magnesium zinc oxide Mg3ZnO4 [#123], neutral interstitial H atom, referenced to the elemental phases, 32 atoms per supercell, biaxial ε∥ = +1.6% in (001) by LAK (remark: doubtful: it includes the strain energy of another functional's geometry) => formation energy 3.57 eV
NaTlGeF6 [#216] by PET-MAD-S 1.6 (machine-learned potential) => lowest optical phonon at the zone centre (negative if imaginary) 73.92 cm⁻¹